Computed values

The reaction C3H9OSi* + H* → C3H10OSi at a full inhibitor layer of (dimethylamino)trimethylsilane (bound by SiMe3(NMe2) + H* → SiC3H9* + C2H7N; 2.8 per nm²) on (0001)-oriented wurtzite ZnO with a hydroxyl-terminated surface carrying 5.6 bridged OH groups/nm² (simulation cell cross-section 1.44 nm²) was studied in transition-state theory on r²SCAN+rVV10 (remark: this method missed its lab check on layers' densities and losses; the polar slab has an unscreened field; the saddle may be that of another motion), where its log10 of the net rate per site in s⁻¹ at 150 °C, for this reaction in the absence of competing ones equals -13.7, its log10 of the net rate per site in s⁻¹ at 250 °C, for this reaction in the absence of competing ones equals -7.6, its log10 of the net rate per site in s⁻¹ at 350 °C, for this reaction in the absence of competing ones equals -3.5 and its log10 of the net rate per site in s⁻¹ at 450 °C, for this reaction in the absence of competing ones equals -0.6.
Bis(ethylcyclopentadienyl)ruthenium adsorbed on a full inhibitor layer of butanethiol (bound by BuSH → C4H9S* + ½ H2; 6.5 per nm²) on pristine (110) surface of NiAl (simulation cell cross-section 0.92 nm²) was studied in r²SCAN+rVV10 (remark: crowded by its periodic images), where its nearest molecule-to-inhibitor H-H distance equals 2.19 Å, its precursor Ru height relative to the top of the undisturbed layer (highest heavy atom) equals 4.1 Å and its sum of the Bader net atomic charges over the adsorbed molecule equals 0.01 e.
Within r²SCAN+rVV10, the reaction RuCpEt(CO)2 → C9H9O2Ru* + H* (by C-H scission, with the H going to the surface's N; RuCpEt(CO)2 = dicarbonyl(cyclopentadienyl)(ethyl)ruthenium) on pristine (100) surface of TiN (simulation cell cross-section 1.16 nm²) (remark: not checked against measurements) is found to have an E(adsorbed products) − E(separated reactants) of -0.49 eV.
HfCl4 adsorbed on a full inhibitor layer of phenylphosphonic acid (bound by PhPO3H2 + OH* → PC6H6O3* + H2O; 3.4 per nm²), less one molecule per cell, on a-SiO2 slab with 4.1 surface OH per nm² (simulation cell cross-section 1.45 nm²) was studied in r²SCAN+rVV10 (remark: one patch of a glass that a learned potential made; the slab has a lower form), where its minimum interatomic distance between Hf of the adsorbed molecule and O of the inhibitor layer equals 2.10 Å, its precursor Hf height relative to the top of the undisturbed layer (highest heavy atom) equals -1.5 Å and its sum of the Bader net atomic charges over the adsorbed molecule equals -0.08 e.
Tricarbonyl(trimethylenemethane)ruthenium adsorbed on clean CoSi2(111) surface with Si-Co-Si trilayer termination (simulation cell cross-section 1.10 nm²) was studied in transition-state theory on optB88-vdW//r²SCAN+rVV10 (remark: not checked against measurements; a lower, reacted state exists; includes a rearrangement of the surface; the adsorbed molecule has a nearly broken bond), where its Arrhenius E_des for intact molecular desorption at 250 °C equals 2.28 eV, its log10 of the rate coefficient for molecular desorption in s⁻¹ at 150 °C equals -6.9, its log10 of the rate coefficient for molecular desorption in s⁻¹ at 250 °C equals -1.7, its log10 of the rate coefficient for molecular desorption in s⁻¹ at 350 °C equals 1.9 and its log10 of the rate coefficient for molecular desorption in s⁻¹ at 450 °C equals 4.4.
Tetrakis(dimethylamido)hafnium adsorbed on a full inhibitor layer of (dimethylamino)trimethylsilane (bound by SiMe3(NMe2) + H* → SiC3H9* + C2H7N; 2.8 per nm²), less one molecule per cell, on Co native oxide surface model: wurtzite CoO(0001), 5.7 OH/nm², all bridging (simulation cell cross-section 1.40 nm²) was studied in r²SCAN+rVV10 (remark: not checked against measurements), where its molecular ΔE_ads (negative for binding) equals -0.78 eV.
Within transition-state theory on optB88-vdW//r²SCAN+rVV10, the reaction [C6H6N]* + Si2Cl6 → Cl* + [C6H6N]Si(SiCl3)Cl2 at a full inhibitor layer of aniline (bound by aniline → C6H6N* + ½ H2; 5.4 per nm²), less one molecule per cell, on bare Cu(111) surface (1.48 nm² slab cell, gas phase at 10 Pa) (remark: not checked against measurements; a higher saddle may lie on the way; a lower path may exist; from a constrained structure, not a true saddle; the top may be a constrained point on the way into the layer; with estimated vibrations) is found to have a log10 of the rate constant from the adsorbed state in s⁻¹ at 400 °C of -6.5.
Within optB88-vdW//r²SCAN+rVV10, the reaction Hf(NEtMe)4 → C12H31HfN4* + H* (by C-H scission; Hf(NEtMe)4 = tetrakis(ethylmethylamido)hafnium) on Ru(0001) with 1 ML of H in fcc hollow sites (simulation cell cross-section 1.01 nm²) (remark: not checked against measurements) is found to have an annealed-surface reaction energy, separated reactants to adsorbed products of -0.86 eV.
The reaction O-[C3H9Si]* + Hf(NMe2)4 → O-Hf(NMe2)3* + [C3H9Si]NMe2 (Hf(NMe2)4 = tetrakis(dimethylamido)hafnium) at a full inhibitor layer of (dimethylamino)trimethylsilane (bound by SiMe3(NMe2) + H* → SiC3H9* + C2H7N; 3.1 per nm²) on hydroxylated monoclinic HfO2(-111), with 2.3 terminal OH and 2.3 bridging OH per nm² (1.31 nm² cell) was studied in rev-vdW-DF2//r²SCAN+rVV10 (remark: not checked against measurements; from a constrained structure, not a true saddle), where its transition-state energy relative to the separated reactants equals 3.07 eV and its activation energy E_a referenced to the adsorbed state equals 3.65 eV.
Within transition-state theory on rev-vdW-DF2//r²SCAN+rVV10, the reaction O-H* + Ru(cymene)(chd) → O-Ru(cymene)(chd·H)* (Ru(cymene)(chd) = (1,3-cyclohexadiene)(p-cymene)ruthenium) on native oxide of molybdenum, modeled as amorphous MoO3 with 4.1 OH per nm² (1.46 nm² slab cell, gas phase at 10 Pa) (remark: this method missed its lab check on sticking probabilities; a lower path may exist; an upper limit; from a constrained structure, not a true saddle; one patch of a glass that a learned potential made; the product can fall back, so it assumes a further step that takes 1 s; with estimated vibrations) is found to have a log10 of the net rate per site in s⁻¹ at 150 °C, for this reaction in the absence of competing ones of -6.9, a log10 of the net rate per site in s⁻¹ at 250 °C, for this reaction in the absence of competing ones of -6.8, a log10 of the net rate per site in s⁻¹ at 350 °C, for this reaction in the absence of competing ones of -8.1 and a log10 of the net rate per site in s⁻¹ at 450 °C, for this reaction in the absence of competing ones of -9.1.
Within transition-state theory on r²SCAN+rVV10, the reaction [C5H7O2]* + Mo(C6H6)2 → [C5H7O2]Mo(C6H6)* + C6H6 at a full inhibitor layer of acetylacetone (enol) (bound by Hacac → C5H7O2* + ½ H2; 2.7 per nm²) on bare W(110) surface (1.48 nm² slab cell, gas phase at 10 Pa) (remark: not checked against measurements; a structure isn't fully relaxed; from a constrained structure, not a true saddle; with estimated vibrations) is found to have a base-10 logarithm of the reactive sticking coefficient, 250 °C of -18.0.
B2H6 adsorbed on dimerized (100) face of Si0.5Ge0.5 (2×1 reconstruction, every dimer atom singly H-terminated) (simulation cell cross-section 1.22 nm²) was studied in r²SCAN+rVV10 (remark: not checked against measurements; one random arrangement of the alloy), where its molecular ΔE_ads (negative for binding) equals -0.20 eV.
Within optB88-vdW//r²SCAN+rVV10, the reaction MoCl5 → MoCl4* + Cl* at a full inhibitor layer of butanal (bound by butanal + H* → C4H9O*; 3.0 per nm²), less one molecule per cell, on hydroxylated m-ZrO2(-111) surface (4.5 bridging OH/nm²) (simulation cell cross-section 1.33 nm²) (remark: not checked against measurements; in the adsorbed product the ligand only bridges to the surface; other bonds change too) is found to have an E(adsorbed products) − E(separated reactants) of -3.12 eV.
Within optB88-vdW//r²SCAN+rVV10, the reaction Ru(tmm)(CO)3 → Ru(tmm)(CO)2* + CO* (Ru(tmm)(CO)3 = tricarbonyl(trimethylenemethane)ruthenium) on bare (001) surface of tetragonal β-Mo2N-type W2N (simulation cell cross-section 1.46 nm²) (remark: r2SCAN+rVV10 missed its lab check on barriers; an unconfirmed saddle; its electronic state is in doubt; the saddle may be that of another motion; the slab has a lower form) is found to have a transition-state energy relative to the separated reactants of -3.42 eV.
The reaction Ru(dmbd)(CO)3 → C9H9O3Ru* + H* (by C-H scission; Ru(dmbd)(CO)3 = tricarbonyl(2,3-dimethylbutadiene)ruthenium) on pristine (100) surface of TiC (simulation cell cross-section 1.21 nm²) was studied in optB88-vdW//r²SCAN+rVV10 (remark: r2SCAN+rVV10 missed its lab check on barriers), where its activation energy E_a referenced to the adsorbed state equals 1.44 eV and its transition-state energy relative to the separated reactants equals -0.38 eV.
Within rev-vdW-DF2//r²SCAN+rVV10, the reaction Hacac → acac* + H* (by O-H scission, with the H going to the surface's N; Hacac = acetylacetone (enol)) on pristine cubic TaN(100), distorted (simulation cell cross-section 1.54 nm²) (remark: r2SCAN+rVV10 missed its lab check on barriers; a lower path may exist; a structure isn't fully relaxed; its electronic state is in doubt; the ideal slab's distortion is peculiar to this cell) is found to have an activation energy E_a referenced to the adsorbed state of 1.45 eV and a transition-state energy relative to the separated reactants of -1.57 eV.
The reaction MoF6 → MoF4* + F* + F* at a full inhibitor layer of aniline (bound by aniline → C6H6N* + ½ H2; 2.6 per nm²), less one molecule per cell, on bare Mo(110) (1.54 nm² cell, gas at 10 Pa) was studied in transition-state theory on r²SCAN+rVV10 (remark: not checked against measurements; from a constrained structure, not a true saddle; with estimated vibrations), where its log10 of the back-reaction rate constant in s⁻¹ at 400 °C equals 12.0 and its base-10 logarithm of the reactive sticking coefficient, 400 °C equals 0.0.
The reaction O-H* + SiPh(OMe)3 → O-SiPh(OMe)2* + MeOH (SiPh(OMe)3 = trimethoxy(phenyl)silane) on a-Al2O3 slab with 7.2 surface OH per nm² (2.22 nm² slab cell, gas phase at 10 Pa) was studied in transition-state theory on HSE06-D3(BJ)//r²SCAN+rVV10 (remark: r2SCAN+rVV10 missed its lab check on sticking probabilities; a higher saddle may lie on the way; an unconfirmed saddle; from a constrained structure, not a true saddle; one patch of a glass that a learned potential made; the saddle may be that of another motion; the slab has a lower form), where its log10 of the net rate per site in s⁻¹ at 150 °C, for this reaction in the absence of competing ones equals -1.8, its log10 of the net rate per site in s⁻¹ at 250 °C, for this reaction in the absence of competing ones equals -0.7, its log10 of the net rate per site in s⁻¹ at 350 °C, for this reaction in the absence of competing ones equals -1.3 and its log10 of the net rate per site in s⁻¹ at 450 °C, for this reaction in the absence of competing ones equals -1.8.
Within transition-state theory on r²SCAN+rVV10, the reaction MoO2Br* + H2 → MoHO2* + HBr on amorphous Ta2O5 with 4.7 OH per nm², carrying the product of O-H* + MoO2Br2 → O-MoO2Br* + HBr (1.27 nm² cell, gas at 10 Pa) (remark: not checked against measurements; one patch of a glass that a learned potential made; the precursor's own reaction is doubtful; the slab has a lower form) is found to have a log10 of the back-reaction rate constant in s⁻¹ at 250 °C of 10.0, an Arrhenius activation energy for desorption of the gaseous product at 250 °C of 0.29 eV, a log10 of the product desorption prefactor in s⁻¹ (250 °C) of 14.8, a base-10 logarithm of the product desorption rate constant in s⁻¹ at 250 °C of 12.0 and a base-10 logarithm of the reactive sticking coefficient, 250 °C of -16.6.
Within ωB97M-V//r²SCAN+rVV10, the reaction Cl* + Hf(NMe2)4 → NMe2* + HfCl(NMe2)3 (Hf(NMe2)4 = tetrakis(dimethylamido)hafnium) on β-Si3N4(0001) with 6.0 Cl and 6.0 NH per nm² (1.50 nm² cell) (remark: not checked against measurements) is found to have an E(adsorbed products) − E(separated reactants) of -1.58 eV, a reaction energy from the separated reactants to the separated products of -0.94 eV and a ΔE_des (gaseous product) of 0.64 eV.
Within transition-state theory on r²SCAN+rVV10, the reaction Si-H* + GeCl4 → Si-GeCl3* + HCl on Si(110) covered by a monolayer of hydrogen (one atom bound to each uppermost Si) (1.25 nm² slab cell, gas phase at 10 Pa) (remark: this method missed its lab check on sticking probabilities; with estimated vibrations) is found to have a log10 of the net rate per site in s⁻¹ at 150 °C, for this reaction in the absence of competing ones of -24.9, a log10 of the net rate per site in s⁻¹ at 250 °C, for this reaction in the absence of competing ones of -20.1, a log10 of the net rate per site in s⁻¹ at 350 °C, for this reaction in the absence of competing ones of -16.8 and a log10 of the net rate per site in s⁻¹ at 450 °C, for this reaction in the absence of competing ones of -14.4.
The reaction C2H3O2* → CH3* + CO2 at a full inhibitor layer of acetic acid (bound by AcOH → C2H3O2* + ½ H2; 7.2 per nm²) on bare Pt(111) surface (simulation cell cross-section 1.67 nm²) was studied in r²SCAN+rVV10 (remark: this method missed its lab check on layers' densities and losses), where its reaction energy to the adsorbed products equals 0.39 eV, its reaction energy including product desorption equals 0.66 eV and its ΔE_des (gaseous product) equals 0.26 eV.
The reaction C5H13O3Si* + H* → C5H14O3Si at a full inhibitor layer of trimethoxy(propyl)silane (bound by Si(nPr)(OMe)3 + H* → SiC5H13O2* + CH4O; 2.0 per nm²) on native oxide of tungsten, modeled as amorphous WO3 with 4.1 OH per nm² (simulation cell cross-section 1.46 nm²) was studied in transition-state theory on rev-vdW-DF2//r²SCAN+rVV10 (remark: r2SCAN+rVV10 missed its lab check on layers' densities and losses; one patch of a glass that a learned potential made; the reference surface relaxed to a lower form), where its Arrhenius E_a of the forward reaction at 250 °C equals 1.71 eV, its decadic logarithm of the rate constant for the forward step in s⁻¹ at 250 °C equals -3.7 and its log10 of the back-reaction rate constant in s⁻¹ at 250 °C equals 2.4.
H2 adsorbed on AlN(0001), with NH2 on three in four of the top Al atoms and NH3 on the rest, carrying the product of N-H* + Mo(NMe2)4 → N-Mo(NMe2)3* + HNMe2 (simulation cell cross-section 1.00 nm²) was studied in transition-state theory on HSE06-D3(BJ)//r²SCAN+rVV10 (remark: not checked against measurements; the polar slab has an unscreened field; the precursor's own reaction is doubtful; the reference surface relaxed to a lower form), where its Arrhenius E_des for intact molecular desorption at 250 °C equals 0.01 eV, its log10 of the rate coefficient for molecular desorption in s⁻¹ at 150 °C equals 12.2, its log10 of the rate coefficient for molecular desorption in s⁻¹ at 250 °C equals 12.3, its log10 of the rate coefficient for molecular desorption in s⁻¹ at 350 °C equals 12.3 and its log10 of the rate coefficient for molecular desorption in s⁻¹ at 450 °C equals 12.3.